According to rev-vdW-DF2, N2H4 on (111)-oriented iridium with a preadsorbed MeCp density of 1.2 × 10¹⁴ cm⁻² (periodic surface cell of 1.61 square nanometres) has a smallest bond length between N of the adsorbate and Ir of the surface of 2.14 Å, a d(N–H) in the adsorbate of 1.03 Å and a d_N–N of the adsorbed species of 1.45 Å.